DFT results

| Formula | Space group | Method | Remark | Formation energy [eV per atom] |
|---|---|---|---|---|
| ZrAgGa | P6_3/mmc, no. 194 | GGA-PBEsol | - | -0.37 |
| ScRh2NiB | P4/mmm, no. 123 | HSE | doubtful: it includes the strain energy of another functional's geometry | -0.90 |
| In5GaAlP7 | R3m, no. 160 | GGA-PBEsol | - | -0.26 |
| C3H3N7S3 | P-1, no. 2 | r2SCAN+D3(BJ) | - | 0.28 |
| Ge6HfSe8 | R-3, no. 148 | r2SCAN+rVV10 | - | -0.41 |
| Ti6InBi | Pm-3 | LDA | doubtful: it includes the strain energy of another functional's geometry | -0.19 |
| CaNi2Sb2 | C2/m | GGA-PBEsol | - | -0.52 |
| gamma′-U2Mo | - | optPBE-vdW | - | 0.06 |
| Sc2In2SbTe3 | Imm2, no. 44 | PET-OMat-S (machine-learned potential) | - | -0.67 |
| HfCo4Ga3 | I4/mmm, no. 139 | WC | doubtful: it includes the strain energy of another functional's geometry | -0.40 |
| ZrNbCu2Sn4 | Cm, no. 8 | GGA-PBEsol | - | -0.24 |
| Nb3MoSi2 | Fmm2, no. 42 | PET-MAD-S 1.6 (machine-learned potential) | - | -0.56 |
| GaBiS | C2/m, no. 12 | LDA | doubtful: it includes the strain energy of another functional's geometry | -0.37 |
| TaW3Co8 | P-4m2, no. 115 | r²SCAN | - | 0.03 |
| Pd2Co13 | P-1, no. 2 | r²SCAN | - | 0.02 |
| ordered PbS0.2Se0.8 | C2/m, no. 12 | PET-MAD-S 1.6 (machine-learned potential) | - | -0.69 |
| ordered Cd0.25Mg0.5Zn0.25Te | Pmm2, no. 25 | HSE | - | -0.81 |
| Fe5Ni4Si3 | C2/m, no. 12 | r²SCAN | doubtful: it includes the strain energy of another functional's geometry | -0.23 |
| Co5Ni7 | Cmmm, no. 65 | GGA-PBEsol | - | 0.00 |
| Ni3CuAl4 | Pmmm, no. 47 | PET-OMat-S (machine-learned potential) | - | -0.55 |
| Fe6CoNi3 | P4mm | SOGGA | doubtful: it includes the strain energy of another functional's geometry | 0.01 |
| SnPd4In | Cmmm, no. 65 | rVV10 | doubtful: it includes the strain energy of another functional's geometry | -0.37 |
| ordered TaIr6Al0.5Ga0.5 | I4/mmm, no. 139 | r²SCAN | doubtful: it includes the strain energy of another functional's geometry | -0.52 |
| carbon dioxide (CO2) | Pnma, no. 62 | LDA | doubtful: it includes the strain energy of another functional's geometry | -1.41 |